DFT results

Compound, Case, Method, Remark, Result
wurtzite GaN with Ca on 16.7% of the cation sites and Si on 16.7% of the cation sites, "(0001) film at -2% biaxial strain, one quasi-random Ga32Ca8Si8N48 cell, lowest unconstrained path found for polarization reversal in 48 formula units", GGA-PBEsol, not checked against measurements, energy barrier for polarization reversal 80.9 meV per formula unit
polar o-HfO2 co-doped on the cation sublattice with Si (3.12%) and Ti (3.12%), "stress-free, one quasi-random Hf30SiTiO64 cell, lowest unconstrained path found for polarization reversal in 32 formula units", r2SCAN+rVV10, not checked against measurements, energy barrier for polarization reversal 33.4 meV per formula unit
"HfO2:Ag (Pca2₁, 6.25% cation-site substitution, 4.69% of O sites vacant for charge balance)", "stress-free, one quasi-random Hf30Ag2O61 cell, uniform polarization reversal with oxygen crossing the cation planes, through Pbcm", GGA-PBEsol, not checked against measurements, "energy barrier for polarization reversal 175.4 meV per formula unit; reaction energy of polarization switching, E_final − E_initial, without dopant rearrangement 18.1 meV per formula unit; P_s along c (ΔP/2) 64.6 μC cm⁻²"
"HfO2:In (Pca2₁, 6.25% cation-site substitution, 1.56% of O sites vacant for charge balance)", "(001) film at 0% biaxial strain, one quasi-random Hf30In2O63 cell, uniform polarization reversal with oxygen crossing the cation planes, through Pbcm", HSE06 on r2SCAN+rVV10 geometries, not checked against measurements, energy barrier for polarization reversal 205.6 meV per formula unit
"ZrO2:In (Pca2₁, 6.25% cation-site substitution, 1.56% of O sites vacant for charge balance)", "(001) film at -2% biaxial strain, one quasi-random Zr30In2O63 cell, lowest unconstrained path found for polarization reversal in 32 formula units", HSE06 on r2SCAN+rVV10 geometries, not checked against measurements, energy barrier for polarization reversal 27.3 meV per formula unit
polar o-ZrO2 co-doped on the cation sublattice with Ge (3.12%) and Ce (3.12%), "stress-free, one quasi-random Zr30GeCeO64 cell, uniform polarization reversal with the polar and spacer layers swapping roles", DFT-LDA, not checked against measurements, "energy barrier for polarization reversal 21.0 meV per formula unit; reaction energy of polarization switching, E_final − E_initial, without dopant rearrangement 2.0 meV per formula unit; P_s along c (ΔP/2) 50.8 μC cm⁻²"
polar o-Hf0.5Zr0.5O2 co-doped on the cation sublattice with La (6.25%) and Ta (6.25%), "(001) film at 0% biaxial strain, one quasi-random Hf14Zr14La2Ta2O64 cell, lowest unconstrained path found for polarization reversal in 32 formula units", HSE06 on r2SCAN+rVV10 geometries, not checked against measurements; its saddle is one of uniform reversal, energy barrier for polarization reversal 32.2 meV per formula unit
polar orthorhombic (Pca21) Hf0.75Zr0.25O2 with Ca on 3.12% of the cation sites and compensating vacancies on 1.56% of the O sites, "stress-free, one quasi-random Hf23Zr8CaO63 cell, lowest unconstrained path found for polarization reversal in 32 formula units", r2SCAN meta-GGA, not checked against measurements, energy barrier for polarization reversal 52.1 meV per formula unit
ferroelectric Pca21-phase ZrO2 with uncompensated V_O (1.56% of O sites), "(001) film at -2% biaxial strain, Zr32O63 cell, uniform polarization reversal with oxygen crossing the cation planes, through Pbcm", HSE06 on r2SCAN+rVV10 geometries, not checked against measurements, energy barrier for polarization reversal 137.2 meV per formula unit
wurtzite BeO with Zn on 25% of the cation sites, "stress-free, one quasi-random Be36Zn12O48 cell, uniform polarization reversal through the layered hexagonal structure", DFT-LDA, not checked against measurements, "energy barrier for polarization reversal 290.6 meV per formula unit; reaction energy of polarization switching, E_final − E_initial, without dopant rearrangement 2.1 meV per formula unit"
"wz-AlN:Mg,Hf with 8.33% Mg and 8.33% Hf as percentages of all cation sites", "(0001) film at +1% biaxial strain, one quasi-random Al40Mg4Hf4N48 cell, lowest unconstrained path found for polarization reversal in 48 formula units", HSE06 on r2SCAN+rVV10 geometries, not checked against measurements, energy barrier for polarization reversal 74.1 meV per formula unit
polar o-Hf0.5Zr0.5O2 co-doped on the cation sublattice with Ge (3.12%) and Ce (3.12%), "stress-free, one quasi-random Hf15Zr15GeCeO64 cell, lowest unconstrained path found for polarization reversal in 32 formula units", HSE06 on r2SCAN+rVV10 geometries, not checked against measurements, energy barrier for polarization reversal 24.9 meV per formula unit
polar orthorhombic (Pca21) Hf0.5Zr0.5O2 with Sr on 3.12% of the cation sites and compensating vacancies on 1.56% of the O sites, "(001) film at -3% biaxial strain, one quasi-random Zr16Hf15SrO63 cell, uniform polarization reversal with the polar and spacer layers swapping roles", r2SCAN+rVV10, not checked against measurements, "energy barrier for polarization reversal 70.4 meV per formula unit; reaction energy of polarization switching, E_final − E_initial, without dopant rearrangement 31.5 meV per formula unit; P_s along c (ΔP/2) 58.3 μC cm⁻²"
polar orthorhombic (Pca21) ZrO2 with Y on 6.25% of the cation sites and W on 3.12% of the cation sites, "stress-free, one quasi-random Zr29Y2WO64 cell, uniform polarization reversal with oxygen crossing the cation planes, through Pbcm", HSE06 on r2SCAN+rVV10 geometries, not checked against measurements, energy barrier for polarization reversal 162.5 meV per formula unit
wurtzite GaN with Be on 25% of the cation sites and Ge on 25% of the cation sites, "stress-free, one quasi-random Ga24Be12Ge12N48 cell, lowest unconstrained path found for polarization reversal in 48 formula units", r2SCAN+rVV10, not checked against measurements, energy barrier for polarization reversal 102.3 meV per formula unit
"Hf0.25Zr0.75O2:Ca (Pca2₁, 6.25% cation-site substitution, 3.12% of O sites vacant for charge balance)", "stress-free, one quasi-random Zr23Hf7Ca2O62 cell, uniform polarization reversal with the polar and spacer layers swapping roles", r2SCAN meta-GGA, not checked against measurements, "energy barrier for polarization reversal 46.5 meV per formula unit; reaction energy of polarization switching, E_final − E_initial, without dopant rearrangement 39.6 meV per formula unit; P_s along c (ΔP/2) 42.0 μC cm⁻²"
w-ZnO:Cd with Cd at 8.33% of cation sites, "(0001) film at -1% biaxial strain, one quasi-random Zn44Cd4O48 cell, uniform polarization reversal through the layered hexagonal structure", GGA-PBEsol, not checked against measurements, "energy barrier for polarization reversal 287.3 meV per formula unit; reaction energy of polarization switching, E_final − E_initial, without dopant rearrangement 0.0 meV per formula unit; P_s along c (ΔP/2) 87.9 μC cm⁻²"
"Hf0.25Zr0.75O2:Ga (Pca2₁, 6.25% cation-site substitution, 1.56% of O sites vacant for charge balance)", "stress-free, one quasi-random Zr23Hf7Ga2O63 cell, lowest unconstrained path found for polarization reversal in 32 formula units", HSE06 on r2SCAN+rVV10 geometries, not checked against measurements, energy barrier for polarization reversal 23.8 meV per formula unit
polar orthorhombic (Pca21) Hf0.75Zr0.25O2 with Sc on 6.25% of the cation sites and compensating vacancies on 1.56% of the O sites, "stress-free, one quasi-random Hf23Zr7Sc2O63 cell, uniform polarization reversal through the tetragonal structure", r2SCAN meta-GGA, not checked against measurements, "energy barrier for polarization reversal 57.6 meV per formula unit; reaction energy of polarization switching, E_final − E_initial, without dopant rearrangement 6.2 meV per formula unit; P_s along c (ΔP/2) 48.7 μC cm⁻²"
"Hf0.5Zr0.5O2:Ba (Pca2₁, 3.12% cation-site substitution, 1.56% of O sites vacant for charge balance)", "(111) film at -1% biaxial strain, one quasi-random Zr16Hf15BaO63 cell, uniform polarization reversal with the polar and spacer layers swapping roles", r2SCAN+rVV10, not checked against measurements, "energy barrier for polarization reversal 65.1 meV per formula unit; reaction energy of polarization switching, E_final − E_initial, without dopant rearrangement 35.5 meV per formula unit; P_s along c (ΔP/2) 50.8 μC cm⁻²; OOP spontaneous polarization 29.9 μC cm⁻²"
"Hf0.5Zr0.5O2:Tm (Pca2₁, 6.25% cation-site substitution, 1.56% of O sites vacant for charge balance)", "stress-free, one quasi-random Hf15Zr15Tm2O63 cell, uniform polarization reversal with oxygen crossing the cation planes, through Pbcm", r2SCAN+rVV10, not checked against measurements, "energy barrier for polarization reversal 148.5 meV per formula unit; reaction energy of polarization switching, E_final − E_initial, without dopant rearrangement 3.3 meV per formula unit; P_s along c (ΔP/2) 66.4 μC cm⁻²"
"wz-AlN:In,La with 12.5% In and 12.5% La as percentages of all cation sites", "stress-free, one quasi-random Al36In6La6N48 cell, uniform polarization reversal through the layered hexagonal structure", GGA-PBEsol, not checked against measurements, "energy barrier for polarization reversal 265.7 meV per formula unit; reaction energy of polarization switching, E_final − E_initial, without dopant rearrangement 5.7 meV per formula unit; P_s along c (ΔP/2) 120.5 μC cm⁻²"
Pca2₁ Hf0.75Zr0.25O2 with 3.12% Ge on the cation sites, "stress-free, one quasi-random Hf23Zr8GeO64 cell, uniform polarization reversal through the tetragonal structure", GGA-PBEsol, not checked against measurements, "energy barrier for polarization reversal 44.3 meV per formula unit; reaction energy of polarization switching, E_final − E_initial, without dopant rearrangement -1.2 meV per formula unit; P_s along c (ΔP/2) 50.4 μC cm⁻²"
"HfO2:Y (Pca2₁, 6.25% cation-site substitution, 1.56% of O sites vacant for charge balance)", "(001) film at +2% biaxial strain, one quasi-random Hf30Y2O63 cell, uniform polarization reversal with oxygen crossing the cation planes, through Pbcm", GGA-PBEsol, not checked against measurements, "energy barrier for polarization reversal 168.0 meV per formula unit; reaction energy of polarization switching, E_final − E_initial, without dopant rearrangement 3.6 meV per formula unit; P_s along c (ΔP/2) 69.3 μC cm⁻²"
polar o-ZrO2 co-doped on the cation sublattice with Ge (3.12%) and Ti (3.12%), "stress-free, one quasi-random Zr30GeTiO64 cell, lowest unconstrained path found for polarization reversal in 32 formula units", DFT-LDA, not checked against measurements, energy barrier for polarization reversal 14.5 meV per formula unit
"wz-AlN:Ca,Zr with 16.7% Ca and 16.7% Zr as percentages of all cation sites", "(0001) film at -2% biaxial strain, one quasi-random Al32Ca8Zr8N48 cell, lowest unconstrained path found for polarization reversal in 48 formula units", GGA-PBEsol, not checked against measurements, energy barrier for polarization reversal 35.8 meV per formula unit
"wz-AlN:Zn,Hf with 16.7% Zn and 16.7% Hf as percentages of all cation sites", "(0001) film at -3% biaxial strain, one quasi-random Al32Zn8Hf8N48 cell, uniform polarization reversal through the layered hexagonal structure", DFT-LDA, not checked against measurements, "energy barrier for polarization reversal 503.8 meV per formula unit; reaction energy of polarization switching, E_final − E_initial, without dopant rearrangement -7.8 meV per formula unit; P_s along c (ΔP/2) 139.2 μC cm⁻²"
"HfO2:Mg (Pca2₁, 6.25% cation-site substitution, 3.12% of O sites vacant for charge balance)", "(111) film at 0% biaxial strain, one quasi-random Hf30Mg2O62 cell, uniform polarization reversal through the tetragonal structure", r2SCAN+rVV10, not checked against measurements; the tetragonal structure is distorted, "energy barrier for polarization reversal 47.3 meV per formula unit; reaction energy of polarization switching, E_final − E_initial, without dopant rearrangement 3.4 meV per formula unit; P_s along c (ΔP/2) 46.4 μC cm⁻²; OOP spontaneous polarization 27.1 μC cm⁻²"
"Hf0.75Zr0.25O2:Gd (Pca2₁, 12.5% cation-site substitution, 3.12% of O sites vacant for charge balance)", "stress-free, one quasi-random Hf21Zr7Gd4O62 cell, uniform polarization reversal with oxygen crossing the cation planes, through Pbcm", r2SCAN+rVV10, not checked against measurements, "energy barrier for polarization reversal 171.4 meV per formula unit; reaction energy of polarization switching, E_final − E_initial, without dopant rearrangement 24.5 meV per formula unit; P_s along c (ΔP/2) 69.4 μC cm⁻²"
polar orthorhombic (Pca21) ZrO2 with La on 6.25% of the cation sites and H on 3.12% of the anion sites, "stress-free, one quasi-random Zr30La2O62H2 cell, lowest unconstrained path found for polarization reversal in 32 formula units", GGA-PBEsol, not checked against measurements, energy barrier for polarization reversal 37.1 meV per formula unit
polar orthorhombic (Pca21) HfO2 with Si on 3.12% of the cation sites and Ce on 3.12% of the cation sites, "stress-free, one quasi-random Hf30SiCeO64 cell, uniform polarization reversal with oxygen crossing the cation planes, through Pbcm", GGA-PBEsol, not checked against measurements, "energy barrier for polarization reversal 171.3 meV per formula unit; reaction energy of polarization switching, E_final − E_initial, without dopant rearrangement 1.5 meV per formula unit; P_s along c (ΔP/2) 73.5 μC cm⁻²"
"Hf0.25Zr0.75O2:Ca (Pca2₁, 3.12% cation-site substitution, 1.56% of O sites vacant for charge balance)", "stress-free, one quasi-random Zr24Hf7CaO63 cell, uniform polarization reversal with the polar and spacer layers swapping roles", HSE06 on r2SCAN+rVV10 geometries, not checked against measurements, energy barrier for polarization reversal 44.7 meV per formula unit